DFT results

compound & symmetry & system & method & surface energy γ [J m-2] \\
\hline
cubic InPd & P2$_1$3 & (001) surface plane, 10.4 Å thick & r2SCAN & 0.96 \\